Crystal, Symmetry, System, Method, Magnetic moment per atom [μB/atom], lab value
Cu5CrF8, R-3m, -, r²SCAN, 0.21, -
tetrataenite (NiFe), -, -, GGA-PBEsol, 1.57, "Fe0.5Ni0.5 (alloy, Fm-3m): saturation moment per atom 1.56 μB (single crystal, 300 K, disordered, volume magnetization)"
VSnS3Se, P3m1, +3.6% shear strain between [11-20] and [1-100], r²SCAN, 0.17, -
FeNi5, P-3m1, -, GGA-PBEsol, 0.43, -